First-principles data

bare Mo(110) versus methylated amorphous SiO₂ (a model of SiOCH), with 2.8 Si-CH₃ and 1.4 OH per nm², initial uptake of bis(ethylcyclopentadienyl)ruthenium after the inhibitor acetylacetone (enol) (100 Pa; a full layer wherever it stays), precursor partial pressure 10 Pa
functional: transition-state theory on rev-vdW-DF2//r2SCAN+rVV10 (no better than guessing on published processes)
remark: this method missed its lab check on sticking probabilities; first steps on ideal surfaces, not a film's selectivity; one patch of a glass that a learned potential made; the limits are for a further step that takes 1 s or no time; the slab may have a lower form; this approach missed its lab check on selectivity; uptake on Mo(110) may be too high; uptake on SiOCH may be too high
lower bound on the base-10 logarithm of the uptake rate on Mo(110) relative to SiOCH at 150 °C: -9.0
upper limit of the common logarithm of the uptake rate on Mo(110) divided by that on SiOCH, 150 °C: -6.0